| crystal | space group | system | method | result |
|---|---|---|---|---|
| AcSbOSe2 | P4/nmm | sheet, number of layers: 2 | r2SCAN+D3(BJ) | average distance from each atom to its closest neighbor 2.579 angstrom; vertical distance between the top and bottom atoms 25.96 angstrom; average interlayer distance d 14.52 angstrom |
| AgCu9 | Pmmm | (110) surface, 6.3 Å film | r²SCAN | average distance from each atom to its closest neighbor 2.514 angstrom; distance between the top and bottom atomic planes of the slab 4.594 angstrom; closest atom–atom distance 2.494 angstrom |
| LaNi2Zn5 | - | (010) film, about 7 Å thick (on the ordered crystal's own axes), with Cd for the outermost Zn | GGA-PBEsol | average distance from each atom to its closest neighbor 2.518 angstrom; vertical distance between the top and bottom atoms 6.694 angstrom; dNN between a substituted site and the rest of the film 2.616 angstrom |
| paramontroseite VO2 | Pnma | (100) surface, 9.3 Å film | r²SCAN | average distance from each atom to its closest neighbor 1.811 angstrom; distance between the top and bottom atomic planes of the slab 8.812 angstrom; closest atom–atom distance 1.750 angstrom |
| ErAu4 | I4/m | (110) surface, 4.7 Å film | GGA-PBEsol | average distance from each atom to its closest neighbor 2.830 angstrom; distance between the top and bottom atomic planes of the slab 3.123 angstrom; closest atom–atom distance 2.795 angstrom |
| MgBe2Te3 | Cc | (010) face, 18.9 Å slab | HSE | average distance from each atom to its closest neighbor 2.475 angstrom; distance between the top and bottom atomic planes of the slab 17.10 angstrom; closest atom–atom distance 2.352 angstrom |
| TiIrZnGa | F-43m | (110) face, 10.8 Å slab | r²SCAN | average distance from each atom to its closest neighbor 2.560 angstrom; distance between the top and bottom atomic planes of the slab 9.636 angstrom; closest atom–atom distance 2.458 angstrom |
| ScZrSnC | P63mc | (11-20) face, 6.7 Å slab | r²SCAN | average distance from each atom to its closest neighbor 2.366 angstrom; distance between the top and bottom atomic planes of the slab 4.932 angstrom; closest atom–atom distance 2.125 angstrom |
| Pd6Zn2B | Fm-3m | (111) face, 9.1 Å slab | r²SCAN | average distance from each atom to its closest neighbor 2.189 angstrom; distance between the top and bottom atomic planes of the slab 6.903 angstrom; closest atom–atom distance 2.026 angstrom |
| V10Co | C2/m | (100) face, 10.4 Å slab | r²SCAN | average distance from each atom to its closest neighbor 2.411 angstrom; distance between the top and bottom atomic planes of the slab 9.728 angstrom; closest atom–atom distance 2.299 angstrom |
| Cs2LaAgI6 | - | (10-10) film, roughly 7 Å in thickness, outermost I sites occupied by Br | GGA-PBEsol | average distance from each atom to its closest neighbor 3.121 angstrom; vertical distance between the top and bottom atoms 4.410 angstrom; dNN between a substituted site and the rest of the film 2.764 angstrom |
| TiZn3 | P63/mmc | (0001) surface, 8.5 Å film | r²SCAN | average distance from each atom to its closest neighbor 2.625 angstrom; distance between the top and bottom atomic planes of the slab 6.529 angstrom; closest atom–atom distance 2.595 angstrom |
| Ni2HfGe2 | P4/nmm | (100) face, 3.8 Å slab | r²SCAN | average distance from each atom to its closest neighbor 2.353 angstrom; distance between the top and bottom atomic planes of the slab 2.948 angstrom; closest atom–atom distance 2.298 angstrom |
| Lu2Cu2In | P4/mbm | (100) face, 10.9 Å slab | r²SCAN | average distance from each atom to its closest neighbor 2.669 angstrom; distance between the top and bottom atomic planes of the slab 9.462 angstrom; closest atom–atom distance 2.459 angstrom |
| Ti2ZnN MAX phase | - | (10-10) face, 5.2 Å slab | r²SCAN | average distance from each atom to its closest neighbor 2.131 angstrom; distance between the top and bottom atomic planes of the slab 5.329 angstrom; closest atom–atom distance 2.006 angstrom |
| Ta5Rh4Pt | P4/mmm | (101) surface, 11.2 Å film | r²SCAN | average distance from each atom to its closest neighbor 2.693 angstrom; distance between the top and bottom atomic planes of the slab 10.41 angstrom; closest atom–atom distance 2.612 angstrom |